Computed values

MnRhNiAl in F-43m, (110) surface, 4.1 Å film; TM; density of states within about 0.2 eV of the Fermi energy 0.496 states/eV per atom; spin polarisation near the Fermi level 11.20 %; max. atomic spin moment m_s 3.787 Bohr magnetons
B2 ScPt in Pm-3m, (110) surface, 6.9 Å film; DFT-HSE06; density of states within about 0.2 eV of the Fermi energy 0.576 states/eV per atom
(110) cubic ThIrBi surface in F-43m, No. 216, 7.2 Å film; r2SCAN+SOC; E_vac − E_CBM 3.6 eV
(11-20) rhombohedral InGa3AsSb3 surface in R3m, No. 160, 4.3 Å film; DFT-HSE06 (remark: doubtful: it includes the strain energy of another functional's geometry); γ_surf 0.4 J m-2
WO3 in P63cm, N substituting for O (next to 1 W), 1 in 18; TPSS; total spin moment m_s of the cell 1 Bohr magnetons; max. atomic spin moment m_s 0.505 Bohr magnetons
tetragonal Ni5SnGe in P4/mmm, No. 123; N12 (remark: doubtful: the average over energy may be far from the value at the Fermi level itself, and can even change the other way); density of states within about 0.4 eV of the Fermi energy 0.415 states/eV per atom
monoclinic Ta2Nb4CN5 in C2/m, No. 12; DFT-r2SCAN; atomic volume 11 Å³/atom
tetragonal La2Co3PtAs4 in P-4m2, No. 115, neutral point defect v(As) (site 3 of 3), 30-atom cell; PBEsol+DMFT; max. long-lived d moment (PM state) 1.125 Bohr magnetons; largest instantaneous d-shell moment m_inst 1.696 Bohr magnetons